Computed values

Task: estimate the PBEsol result for Si: the Si(001) surface with 1 B, 2 Cl and 3 Si added, structure 4dcfb8.
Answer: energy from the start -2.90 eV